First-principles data

When Bi$_{2}$IrO$_{5}$ (space group C2/m) is calculated with r²SCAN+rVV10, the volume is 14.5 Å³/atom.
We ran r²SCAN+rVV10 on Rh3SbTe5 (space group Cm) and found that its net magnetic moment is 0.00 μB/atom.
We ran r²SCAN+U on CaFeSn(PO4)3 (space group R3c) and found that its bulk modulus is 133 GPa.
We ran r²SCANh on SbI$_{2}$Cl (space group P$\bar{1}$) and found that its calculated least direct gap is 3.28 eV, its density is 3.91 g/cm³ and its energy above competing phases is 16 meV/atom.
When Fe$_{3}$Zn$_{3}$As$_{4}$ (space group Pmm2) is calculated with r²SCAN+rVV10, the density is 6.53 g/cm³, the energy above competing phases is 84 meV/atom, the cohesive energy is 3.28 eV/atom and the states at Fermi level is 0.29 per eV per atom.
We ran r²SCAN+rVV10 on CdZnSn2Sb4 (space group I-4) and found that its volume is 32.7 Å³/atom.
When CoGaAl$_{2}$ (space group P6$_{3}$cm) is calculated with r2SCAN, the volume is 13.7 Å³/atom.
We ran r²SCAN+rVV10 on YPdAs (space group Pnma) and found that its formation energy is -1.32 eV/atom.
When Sr$_{9}$LaNi$_{5}$O$_{20}$ (space group Imm2) is calculated with r2SCAN, the volume is 12.7 Å³/atom.
We ran r2SCAN on TaB$_{6}$ (space group P$\bar{3}$m1) and found that its volume is 8.2 Å³/atom.
When CaRh2Se4 (space group Pnma) is calculated with r2SCAN, the volume is 20.2 Å³/atom.
When Cu2In2O5 (space group P21212) (start: HSE06) is calculated with G0W0 from HSE06, the band gap by G0W0 from HSE06 is 2.92 eV, the least direct gap within one spin by G0W0 from HSE06 is 3.31 eV, the splitting of the conduction edge between the spins by G0W0 from HSE06 is 0.00 eV and the splitting of the valence edge between the spins by G0W0 from HSE06 is 0.00 eV.
We ran r2SCAN on Co2Ni4Si3 (space group Pnma) (remark: the magnetic order is undecided) and found that its largest atomic moment is 0.31 μB, its magnetisation is 0.08 T, its size of the spin polarisation at Fermi level is 31 % and its lead of parallel spins over the best other order is 1 meV per magnetic atom.
When Mn$_{2}$SiC (space group P6$_{3}$/mmc) is calculated with r2SCAN, the density is 5.88 g/cm³, the energy above competing phases is 134 meV/atom, the cohesive energy is 4.81 eV/atom and the states at Fermi level is 0.03 per eV per atom.
When TiVAs2 (space group P21/m) (no spin) is calculated with r2SCAN, the calculated band gap is 0.00 eV.
When LiFe2Ga4 (space group P4/mmm) is calculated with r2SCAN, the density is 6.66 g/cm³, the energy above competing phases is 21 meV/atom, the cohesive energy is 3.35 eV/atom and the states at Fermi level is 0.32 per eV per atom.